Simulation summary

When GdNpO4 (P4/mmm) is calculated with r2SCAN shifted to the HSE06 gap, the ordinary index n_o at 589 nm (E ⊥ c) is 2.94 and the index of refraction for c-polarized light (589 nm) is 2.33. We ran r2SCAN+U shifted to the HSE06 gap on gamma-MnO(OH) (P21/c) and found that its n(0) is 2.10, its optical dielectric constant is 4.39, its real part of the complex refractive index at 589 nm is 2.18, its Δn (long-wavelength limit) is 0.258, its birefringence Δn at 589 nm is 0.283 and its Abbe number V_d is 16. Experiment gives it a refractive index of 2.25 (manganite, at 589 nm) and a size of the birefringence of 0.29 (manganite, single crystal, at 589 nm).